Computed values

Q: What does rev-vdW-DF2//r²SCAN+rVV10 give for the clean Rh(111) surface after uptake of 1.3 Cl atoms/nm² (0.75 nm² cell) (remark: its electronic state is in doubt; r2SCAN+rVV10 missed its lab check on level shifts; r2SCAN+rVV10's magnetism here may be an artefact)?
A: The work function Φ is 5.36 eV and the work function change relative to the unmodified surface is -0.09 eV.